First-principles data

We ran r²SCAN+U on CoWO4·H2O (space group C2/m) and found that its net spin moment is 0.0 μB per atom. We ran DFT (r2SCAN) on Hf2SiO6 (space group P-1) and found that its net spin moment is 0.0 μB per atom. We ran DFT (r2SCAN) on gadolinium cobalt boride (Gd3Co7B2) (space group R-3m) and found that its net spin moment is 1.4 μB per atom. When rubidium potassium manganese oxide (Rb2KMnO4) (space group Imm2) is calculated with r²SCAN+U (remark: the magnetic order is undecided), the net spin moment is 0.2 μB per atom. We ran r²SCAN+rVV10 on RbTlSbF5 (space group Cm) and found that its net spin moment is 0.0 μB per atom. When rubidium iron fluoride (Rb2FeF4) (space group I4/mmm) is calculated with DFT (PBEsol), the net spin moment is 0.0 μB per atom. When intermetallic Zr2TiMo3 (space group R-3m) is calculated with DFT (PBE), the net spin moment is 0.0 μB per atom. When Cs2IBr (space group R-3m) is calculated with hybrid DFT (HSE06), the net spin moment is 0.0 μB per atom. We ran DFT (r2SCAN) on titanium chromium hydride (TiCr2H6) (space group I4/mmm) and found that its net spin moment is 0.7 μB per atom. We ran DFT (PBE) on NpB2 (neptunium diboride) (space group P6/mmm) and found that its net spin moment is 0.0 μB per atom. In the lab, it shows a saturation moment per atom of 0.1 μB (AlB2 type, approximate, magnetization). We ran DFT (r2SCAN) on YPt4Ga (space group P6/mmm) and found that its net spin moment is 0.0 μB per atom. We ran DFT (r2SCAN) on Li3PdNb2O4 (space group R-3m) and found that its net spin moment is 0.0 μB per atom. When Fe3Ni4Sb4 (space group I-42m) is calculated with DFT (r2SCAN), the net spin moment is 1.1 μB per atom. When Si3B4O12 (space group R3) is calculated with DFT (r2SCAN), the net spin moment is 0.0 μB per atom. When potassium vanadium oxide (K2V5O13) (space group C2) is calculated with r²SCAN+U (remark: the magnetic order is undecided), the net spin moment is 0.1 μB per atom. We ran r²SCAN+U on cobalt iron aluminum oxide (CoFe4AlO8) (space group R3m) and found that its net spin moment is 0.6 μB per atom. When calcium phosphide (CaP4) (space group P21/c) is calculated with DFT (r2SCAN), the net spin moment is 0.0 μB per atom. We ran DFT (PBE) on lithium cobalt gallium hydride (LiCoGaH5) (space group P4/nmm) and found that its net spin moment is 0.0 μB per atom. When Tl4BaSnTe4 (space group P2/m) is calculated with r²SCAN+rVV10, the net spin moment is 0.0 μB per atom. We ran r²SCAN+U on sodium magnesium scandium fluoride (NaMgScF6) (space group R3) and found that its net spin moment is 0.0 μB per atom. When cubic BaZrO3 (space group Pm-3m) is calculated with DFT (PBEsol), the net spin moment is 0.0 μB per atom. We ran DFT (r2SCAN) on intermetallic LiYSn (space group P63/mmc) and found that its net spin moment is 0.0 μB per atom. When Hf4Ta5C5N4 (space group I4/mmm) is calculated with DFT (r2SCAN), the net spin moment is 0.0 μB per atom. We ran DFT (r2SCAN) on intermetallic CaLu2Au3 (space group P-3m1) and found that its net spin moment is 0.0 μB per atom.